{"compound": "a-Al2O3/a-SiO2 interface with a nearby oxygen vacancy", "system": "4.4 Å deep in the a-Al2O3 layer measured from interface 1, bonded to 3 Al", "method": "HISS", "remark": "one site in one model; a metastable level in HSE06; the glass itself may hold the carrier; the same calculation in HSE06 missed its lab check", "transition level above valence band of amorphous Al2O3 (0/-1) [eV]": 6.24, "transition level above valence band of amorphous Al2O3 (-1/-2) [eV]": 6.03}